Compound & Space group & Functional & ΔE$_{f}$ [eV per atom] \\
\hline
Pb3Ge8C & Pm & LDA & 0.36 \\